With MS2, we obtain for ordered BaPd2PSb0.5As0.5 (space group I4mm) (remark: doubtful) a density of states N(E) averaged over approximately EF ± 0.4 eV of 0.345 states/eV per atom. With GGA-PBEsol, we obtain for ordered HfSi0.5Sn0.5 (space group P21/m) a minimum distance between any two atoms of 2.486 Å. With HSEsol, we obtain for C2IY3 (11-20) (space group P-3m1) (t_film = 7.5 Å) an electron affinity (EA) of 2.1 eV. With PBE+D3(BJ), we obtain for elpasolite AgCl6Cs2In a formation energy per atom of -1.5 eV per atom. With PBE+D3(BJ), we obtain for a sheet of 1T-SnSe2 (space group P-3m1) (3 layers) a ⟨dNN⟩ of 2.729 Å, a vertical height h between the lowest and highest atoms of 15.23 Å and an average layer-to-layer distance of 6.016 Å. With HSE, we obtain for the (010) surface of HfTiO4 (space group P21212) (10.1 Å film) an electron affinity (EA) of 3.3 eV. Calculations on TaSnS4 (space group P2/m) with rev-vdW-DF2 yield a density of states N(E) averaged over approximately EF ± 0.2 eV of 0.401 states/eV per atom. With GGA-PBE, we obtain for ErNiRuSi2 (space group I-4m2) a net magnetization of 0.5 μB/atom.